Ba3 O13 V4 [C2/c, no. 15] / PBE+D3 / ε∞: 3.51